compound; symmetry; system; functional; remark; result
MoNbO4; I-4m2; (1 0 0) surface, 6.0 Å thick layer; DFT-PBEsol; -; density of states within about 0.2 eV of the Fermi level 0.501 states/eV per atom
PbCuY; P63mc; (10-10) surface, 11.8 Å thick layer; r2SCAN+rVV10; -; density of states within about 0.2 eV of the Fermi level 0.449 states/eV per atom
NbHf2CN2; I4mm; (1 1 0) surface, 11.2 Å thick layer; HSEsol; -; density of states within about 0.2 eV of the Fermi level 0.239 states/eV per atom
CuPdHf; I4mm; (1 1 0) surface, 11.9 Å thick layer; DFT-HSE06; -; density of states within about 0.2 eV of the Fermi level 0.394 states/eV per atom
Al5CuNi3Ir; P4mm; -; r2SCAN+rVV10; -; density of states within about 0.2 eV of the Fermi level 0.320 states/eV per atom
Ni4Si; I4/m; (110) surface, 15.3 Å film; mBEEF; -; density of states within about 0.2 eV of the Fermi level 1.196 states/eV per atom
Sn3Au3Sr; Pmmn; (0 1 0) surface, 11.2 Å thick layer; DFT-r2SCAN; -; density of states within about 0.2 eV of the Fermi level 0.331 states/eV per atom
Sn6Cu3Co; P21/c; (0 0 1) surface, 18.2 Å thick layer; optPBE-vdW; -; density of states within about 0.2 eV of the Fermi level 0.478 states/eV per atom
RhTi5Sb2; I4/mcm; (1 0 1) surface, 4.6 Å thick layer; DFT-PBEsol; -; density of states within about 0.2 eV of the Fermi level 1.419 states/eV per atom
Sr; Im-3m; -; r2SCAN+rVV10; -; "density of states within about 0.2 eV of the Fermi level 1.566 states/eV per atom; mean Fermi velocity 2.869 10⁵ m/s"
AlB2-type Zn2Sc; -; (11-20) surface, 10.7 Å thick layer; TASK; -; density of states within about 0.2 eV of the Fermi level 0.755 states/eV per atom
Zn4PtY5; P4/mmm; (1 1 0) surface, 10.0 Å thick layer; DFT (LDA); -; density of states within about 0.2 eV of the Fermi level 0.928 states/eV per atom
CoRuMgSi; F-43m; (1 1 0) surface, 6.2 Å thick layer; BEEF-vdW; -; density of states within about 0.2 eV of the Fermi level 1.013 states/eV per atom
YZrN2; P4/mmm; (110) surface, 7.0 Å film; DFT-PBEsol; -; density of states within about 0.2 eV of the Fermi level 0.166 states/eV per atom
Ta4CN3; P-6m2; (11-20) surface, 7.4 Å film; vdW-DF2; -; density of states within about 0.2 eV of the Fermi level 0.517 states/eV per atom
IrRu2Sc3; P-3m1; (10-10) surface, 3.9 Å thick layer; vdW-DF; -; density of states within about 0.2 eV of the Fermi level 0.737 states/eV per atom
HgTi; -; (101)-oriented film, thickness ~14 Å, Cd replacing the outermost Hg atoms; WC; -; "density of states within about 0.2 eV of the Fermi level 1.124 states/eV per atom; spin polarisation near the Fermi level 1.81 %; largest spin moment on one atom 1.333 μB"
BaRh2Sn; P63/mmc; (10-10) surface, 7.9 Å film; DFT-r2SCAN; doubtful; density of states within about 0.2 eV of the Fermi level 0.788 states/eV per atom
Hf5Fe4Pd; P4/mmm; (101) surface, 9.1 Å film; DFT-r2SCAN; -; density of states within about 0.2 eV of the Fermi level 0.644 states/eV per atom
MnIr5; -; (010) film, about 11 Å thick, with Rh for the outermost Ir; vdW-DF-cx; -; "density of states within about 0.2 eV of the Fermi level 1.085 states/eV per atom; spin polarisation near the Fermi level 19.23 %; largest spin moment on one atom 2.333 μB"
Mg5Ni; P4/mmm; -; HISS; -; density of states within about 0.2 eV of the Fermi level 0.294 states/eV per atom
ZnScMg2; I4/mmm; (1 0 0) surface, 6.8 Å thick layer; DFT-PBEsol; -; density of states within about 0.2 eV of the Fermi level 0.902 states/eV per atom
Fe2Ge; -; (110)-oriented film, thickness ~11 Å, Mn replacing the outermost Fe atoms; DFT-r2SCAN; -; "density of states within about 0.2 eV of the Fermi level 0.583 states/eV per atom; spin polarisation near the Fermi level -41.70 %; largest spin moment on one atom 3.612 μB"
hexagonal ZrO; P-62m; -; DFT-r2SCAN; -; density of states within about 0.2 eV of the Fermi level 0.029 states/eV per atom
TiSi; Cmmm; -; DFT-HSE06; -; "density of states within about 0.2 eV of the Fermi level 0.396 states/eV per atom; mean Fermi velocity 5.366 10⁵ m/s"
Mo4Ta3; R-3m; -; vdW-DF-cx; -; density of states within about 0.2 eV of the Fermi level 0.482 states/eV per atom
Al2Ga2Ca; P4/nmm; (1 0 0) surface, 4.3 Å thick layer; DFT-HSE06; doubtful; density of states within about 0.2 eV of the Fermi level 0.222 states/eV per atom
Pd3Se2; R32; (0001) surface, 13.0 Å thick layer; DFT (LDA); -; density of states within about 0.2 eV of the Fermi level 0.670 states/eV per atom
Zr3Se; I-4; (1 1 0) surface, 7.8 Å thick layer; DFT-r2SCAN; -; density of states within about 0.2 eV of the Fermi level 0.944 states/eV per atom
Co2Pd6Ni; Fmmm; (100) surface, 5.7 Å film; DFT-PBEsol; -; "density of states within about 0.2 eV of the Fermi level 1.242 states/eV per atom; spin polarisation near the Fermi level -68.37 %; largest spin moment on one atom 2.166 μB"
CaPd2GeSi; I4mm; (100) surface, 8.4 Å film; DFT-HSE06; -; density of states within about 0.2 eV of the Fermi level 0.435 states/eV per atom
InRu4Sc5; P4/mmm; (1 1 0) surface, 4.5 Å thick layer; DFT-PBEsol; doubtful; density of states within about 0.2 eV of the Fermi level 0.808 states/eV per atom